First-principles data

r²SCAN predicts that an O vacancy near the interface of amorphous Al2O3 on amorphous In3GaZn2O8 (3.3 Å into the amorphous Al2O3 from interface 1, at a site bonded to 4 Al, Fermi level at the VBM of amorphous In3GaZn2O8, against O2 molecules) (remark: one site in one model; not converged with the cell's size; a lower structure may be missing; not checked against measurements) has a ΔE$_f$, charge state +2 of 1.15 eV.
r²SCAN gives the fcc Ir(111) / 4 atomic planes of Mo2N (fcc metal with ordered N in half of its octahedral holes)(001) / fcc Ir(111) junction (films in order from the bottom, supercell of 17/6/17 surface cells, strained ≤ 2.1% to match, close-packed rows of each film at 4° then 4° to those of the film below, no misorientation between the two leads) (remark: an idealized interface; a layer is distorted or partly rebuilt; a lower structure may exist) an interfacial interlayer distance at the upper Mo$_2$N/Ir interface of 2.38 angstrom, a closest N-Ir approach between the Mo$_2$N and the upper Ir of 2.81 angstrom and a closest Mo-Ir approach between the Mo$_2$N and the upper Ir of 2.46 angstrom.
r2SCAN-D4//ωB97X-D3(BJ) gives Br⁺ fragment ion production via e⁻ + MoO$_2$Br → MoO$_2$ + Br⁺ + 2e⁻ in the gas phase (remark: not checked against measurements) a 0 K thermochemical threshold energy of 15.85 eV.
ωB97M-V//r2SCAN+rVV10 gives NH$_3$ adsorbed on OH/H$_2$O-terminated AlN(0001), 3 OH and 1 H$_2$O per 4 top Al atoms (coverage 1.00 per nm², reacted: NH4 (with H from the surface, unbound)) (remark: not checked against measurements; the slab has an unscreened polarization field; the surface is metastable, as it has a lower form; other products may be lower) a reactive adsorption energy relative to the gas-phase molecule (negative = exothermic) of -0.74 eV.
r2SCAN on HSE06 geometries gives the H-vacancy pair (H$_{i}$–V$_{Mg}$) in magnesium oxide (charge +1, spin 1, about Cs symmetry, nucleus: H with 1 O at 0.98 Å, part of the defect, 3.14 Å from the atom with the most spin) (remark: HSE06, which gave the structure, may spread the hole too far) an A$_{iso}$(¹H) of 0.09 MHz, a ¹H anisotropic hyperfine constant b (A∥ = a + 2b) of 1.36 MHz and a spin density integrated over the atom's Voronoi cell of -0.003 electrons.
r2SCAN+rVV10 predicts that wurtzite AlN with Sr on 4.17% of the cation sites and Zr on 4.17% of the cation sites (stress-free, one quasi-random Al44Sr2Zr2N48 cell) has a crystal density of 3.525 g/cm³, an effective frequency of polar phonons polarised perpendicular to c of 634 cm⁻¹ and an effective polar phonon frequency along c of 537 cm⁻¹.
r2SCAN molecular dynamics predicts that a primary knock-on silicon atom in silicon in Fd-3m, cubic (PKA bonded to 4 Si, 144-atom supercell, T = 0 K, recoil about 3° off [-3-1-1] and 57° from the direction to a bonded neighbor, impact parameter 0.2 Å with the Si atom 4.5 Å ahead) has a peak displacement of the struck atom (6.91 eV recoil) of 1.91 angstrom, a peak displacement of the struck atom (8.29 eV recoil) of 2.26 angstrom, a peak displacement of the struck atom (9.95 eV recoil) of 2.54 angstrom, a peak displacement of the struck atom (11.9 eV recoil) of 2.73 angstrom, a peak displacement of the struck atom (14.3 eV recoil) of 2.88 angstrom and a peak displacement of the struck atom (17.2 eV recoil) of 3.00 angstrom.
HISS gives defect complex of an oxygen vacancy and an added nitrogen atom near the a-Al$_2$O$_3$/a-InGaZn$_4$O$_7$ heterointerface (within non-crystalline Al$_2$O$_3$, 0.4 Å from interface no. 2) (remark: one site in one model; shallow levels aren't counted) a most stable defect charge state with the Fermi energy at the amorphous InGaZn$_4$O$_7$ valence-band edge of 1 e and a q at E$_F$ = E$_{CBM}$ of amorphous InGaZn$_4$O$_7$ of -1 e.
r2SCAN-D4//ωB97X-D3(BJ) predicts that the gas-phase dissociative electron attachment e⁻ + BiMe2 → BiMe⁻ + CH3 (remark: not checked against measurements) has a 0 K thermochemical threshold energy of 0.62 eV.
LDA gives monoclinic HfO$_2$, space group P21/c, doped with lanthanum (18.8% of cation sites) and containing 4.69% compensating oxygen vacancies (stress-free, Hf$_{26}$La$_6$O$_{61}$ SQS supercell, one configuration) (remark: not checked against measurements; the polar phase is strongly distorted) an E − E_Pca2_1 of 21.7 meV per formula unit.
RPBE//rev-vdW-DF2 predicts that MoO(OH)* → MoO$_2$* + H* on Mo(321) (remark: this method puts whole depositions too far uphill) has a reaction energy with each species adsorbed separately of -1.26 eV.
r2SCAN-D4//ωB97X-D3(BJ) gives the gas-phase dissociative electron attachment e⁻ + Sn(OMe) → Sn⁻ + OCH3 (remark: not checked against measurements) a 0 K thermochemical threshold energy of 1.69 eV.
HSE06 on r2SCAN geometries gives an O atom (bonded to 1 In and 3 Zn; 3.02 Å from the defect) at interstitial H (charge -1; as H on metal; nearest metals Zn at 1.7 Å, Zn at 1.8 Å, In at 2.2 Å, Zn at 3.3 Å and Zn at 3.3 Å) in amorphous In-Zn oxide (In:Zn = 1:1) (remark: such values missed their lab check; a learned potential made the glass; usually not the lowest form at this charge; includes a lasting rearrangement of the glass) a ¹⁷O quadrupole coupling constant (C_Q) of -1.89 MHz.
scalar-relativistic LDA predicts that a neutral N atom interacting with a neutral Al atom in vacuum (lowest-lying state found, measured from the free-atom dissociation limit) (remark: not checked against measurements) has an interatomic potential at 1.3 Å of 1.017 eV, an interatomic potential at 1.4 Å of -1.303 eV and an interatomic potential at 1.5 Å of -2.491 eV.
PBEsol ΔSCF on r2SCAN geometries predicts that the O-Cl pair (O$_{i}$–Cl$_{O}$) in monoclinic zirconia (charge -1, on the O site with 3 Zr at 2.05 to 2.16 Å, atom: Cl with 4 Zr at 2.47 to 2.84 Å and 10 O at 2.53 to 3.05 Å, part of the defect) (remark: such values missed their lab check, which had only other elements) has a ΔE$_B$(Cl 2p) relative to Cl_O (q = +1) of -0.60 eV.
r2SCAN+rVV10//rev-vdW-DF2 gives CH$_3$CH$_2$CH$_2$ on Si-terminated C54-TiSi$_2$(111) (remark: the same calculation in rev-vdW-DF2 missed its lab check) a ΔE$_{form}$ (ref. CH$_4$(g) and H$_2$(g)) of 1.58 eV.